DFT results

Task: estimate the r2SCAN+rVV10 result for an m-Hf0.5Zr0.5O2 (110) slab in vacuum (P21/c, 8 cation layers) (Hf and Zr planes interleaved one by one, +1.5% applied biaxial strain, both faces bare) (remark: not checked against measurements).
Answer: eff. coordination no., cation layer 1 from the higher-vacuum-level side 5.3, eff. coordination no., cation layer 2 from the higher-vacuum-level side 6.4, eff. coordination no., cation layer 3 from the higher-vacuum-level side 6.6, eff. coordination no., cation layer 4 from the higher-vacuum-level side 6.7, eff. coordination no., cation layer 5 from the higher-vacuum-level side 6.7 and eff. coordination no., cation layer 6 from the higher-vacuum-level side 6.6

Task: estimate the r2SCAN+rVV10 result for free-standing HfO2(111) (cubic P-43m parent phase, thickness of 5 cation layers) (at -6% biaxial strain, bare, held to its symmetry) (remark: not checked against measurements; keeps its phase only while its symmetry is held).
Answer: ECN of cation layer 1 from the P+ surface 6.5, ECN of cation layer 2 from the P+ surface 7.0, ECN of cation layer 3 from the P+ surface 7.0, ECN of cation layer 4 from the P+ surface 7.0 and ECN of cation layer 5 from the P+ surface 6.7

Q: What does r2SCAN+rVV10 give for a freestanding (001)-oriented tetragonal ZrO2 (P42/nmc) thin film with a thickness of 6 cation layers (bare surfaces, 2 × 1 lateral supercell, indices for lattice parameters 3.6, 3.6 and 5.2 Å) (remark: not checked against measurements)?
A: The cation layer 1 effective coordination number (layers numbered from the surface, mean of top and bottom) is 4.6, the cation layer 2 effective coordination number (layers numbered from the surface, mean of top and bottom) is 5.8 and the cation layer 3 effective coordination number (layers numbered from the surface, mean of top and bottom) is 6.2.

Q: What does r2SCAN+rVV10 give for a free-standing (001) film of 6 cation layers cut from brookite (Pbca) TiO2 (indexed on a 9.2 × 5.4 × 5.1 Å cell, at -2% biaxial strain, bare) (remark: not checked against measurements)?
A: The cation layer 1 effective coordination number (layers numbered from the surface, mean of top and bottom) is 4.4, the cation layer 2 effective coordination number (layers numbered from the surface, mean of top and bottom) is 5.8 and the cation layer 3 effective coordination number (layers numbered from the surface, mean of top and bottom) is 5.8.

Q: What does r2SCAN+rVV10 give for a (-201)-oriented freestanding β-Ga2O3 (C2/m) film 4 cation layers thick (indices defined for lattice constants 12.2, 3.0, 5.8 Å, nothing adsorbed) (remark: not checked against measurements; the film left that phase as it relaxed, and what it became depends on the search)?
A: The cation layer 1 effective coordination number (layers numbered from the surface, mean of top and bottom) is 4.5 and the cation layer 2 effective coordination number (layers numbered from the surface, mean of top and bottom) is 4.8.

Task: estimate the r2SCAN+rVV10 result for an unsupported ultrathin film of alpha-phase Al2O3 (corundum, R-3c) consisting of 8 cation layers parallel to (0001) (Miller indices based on a 4.8 × 4.8 × 13.0 Å unit cell, replacement of 3 O with 2 N, 1 such per 20 Å² cell on each surface) (remark: not checked against measurements; it may have no barrier to the lower form; only metastable).
Answer: eff. coordination no., cation layer 1 from the higher-vacuum-level side 4.3, eff. coordination no., cation layer 2 from the higher-vacuum-level side 5.3, eff. coordination no., cation layer 3 from the higher-vacuum-level side 5.7, eff. coordination no., cation layer 4 from the higher-vacuum-level side 5.8, eff. coordination no., cation layer 5 from the higher-vacuum-level side 5.8 and eff. coordination no., cation layer 6 from the higher-vacuum-level side 5.4

Task: estimate the r2SCAN+rVV10 result for a free-standing (10-10) film of 2 cation layers cut from wurtzite (P63mc) AlN (bare) (remark: not checked against measurements; it may have no barrier to the lower form; only metastable).
Answer: cation layer 1 effective coordination number (layers numbered from the surface, mean of top and bottom) 3.3